First-principles data

crystal; symmetry; system; theory; remark; net spin moment of the cell [μB]; largest spin moment on one atom [μB]
Ge2 Hf2 Ni1 Pt1; P-4m2; Au-for-Ni substitution (AuNi), substitution level 1/4; GGA-PBEsol; doubtful; 0.002; 0.000
ordered In0.5GaAl0.5O3; R3; Pb-for-Al substitution (PbAl), substitution level 1/4; LAK; -; 1; 0.224
ordered Ge0.25Sn0.75O2; P2/m; neutral vacant Sn site (VSn) (site 1 of 2), 48-atom simulation cell; GGA-PBE; doubtful: the moment doesn't fit the electron count, so bands are partly filled on this k-mesh; 3.886; 0.411
Nb1 Rb1 Se3; Pm; neutral vacant Nb site (VNb), 30-atom simulation cell; AM05; doubtful; 0.445; 0.067
ordered Mg3Sb0.5As1.5; Cm; neutral vacant Mg site (VMg) (site 1 of 6), 30-atom simulation cell; GGA-PBE; doubtful; 0.284; 0.021
PbCdTe2; -; neutral Pb vacancy in a sheet, 36-atom cell; r²SCAN; doubtful: the moment doesn't fit the electron count, so bands are partly filled on this k-mesh; 1; 0.122
Cl1 Li1; Immm; neutral vacant Cl site (VCl), 32-atom supercell at -2% (110) epitaxial strain; WC; -; 1; 0.125
Cu2 O1; Pn-3m; neutral interstitial H (H_i), 24-atom simulation cell; r²SCAN; -; 0.969; 0.233